Task: estimate the LDA result for tetragonal HfO₂:Ti (P42/nmc, Ti at 12.5% of cations) (clamped to the polar phase's (001) plane at -2% biaxial strain, in its own lowest orientation, one quasi-random Hf28Ti4O64 cell) (remark: the same calculation in r2SCAN+rVV10 missed its lab check; the tetragonal cell is distorted, and is tetragonal only on average).
Answer: energy referenced to the polar Pca21 film 27.0 meV per formula unit

Q: What does HSE06 on r2SCAN+rVV10 geometries give for monoclinic (P21/c) HfO2 with Sc on 12.5% of the cation sites and compensating vacancies on 3.12% of the O sites (clamped to the polar phase's (001) plane at -2% biaxial strain, in its own lowest orientation, one quasi-random Hf28Sc4O62 cell) (remark: not checked against measurements)?
A: The energy referenced to the polar Pca21 film is -46.4 meV per formula unit.

Task: estimate the r2SCAN result for tetragonal (P42/nmc) Hf0.5Zr0.5O2 with Zn on 3.12% of the cation sites and compensating vacancies on 1.56% of the O sites (clamped to the polar phase's (111) plane at 0% biaxial strain, in its own lowest orientation, one quasi-random Zr16Hf15ZnO63 cell) (remark: the same calculation in r2SCAN+rVV10 missed its lab check).
Answer: energy referenced to the polar Pca21 film 36.3 meV per formula unit

Q: What does r2SCAN give for Nd:HfO₂ in the antipolar Pbca phase, 6.25 cation% Nd, with compensating V_O on 1.56% of O sites (clamped to the polar phase's (001) plane at 0% biaxial strain, in its own lowest orientation, one quasi-random Hf30Nd2O63 cell) (remark: not checked against measurements)?
A: The energy referenced to the polar Pca21 film is -11.3 meV per formula unit.